Computed values

According to DFT (r2SCAN), Si-site Cl at the (101) twin boundary in NiSi (MnP structure type) (1 solute atom per 1.01 nm²) (remark: not checked against measurements) has an energy of the solute at its most stable segregation site minus that on a substitutional site in bulk NiSi of -0.63 eV.